CsAsF6 (space group No. 148); r2SCAN meta-GGA; electrons per atom (filled shells, Cs 5p) 6.0; band centre from the valence band top (filled shells, Cs 5p) -3.18 eV; electrons per atom (filled shells, As 4s) 0.6; band centre from the valence band top (filled shells, As 4s) -8.16 eV; electrons per atom (filled shells, As 4p) 0.9; band centre from the valence band top (filled shells, As 4p) -4.39 eV